DFT results

| formula | symmetry | functional | solar absorptance αs (opaque) [%] | luminous transmittance T_lum for a 10 nm thin film [%] | width of the energy range where the principal components of Re ε differ in sign [eV] | avg. Im ε_inter for λ from 800 to 2500 nm |
|---|---|---|---|---|---|---|
| rhombohedral PdZr₃S₆ | #148 | r²SCAN | 64 | 53 | 0.00 | 14 |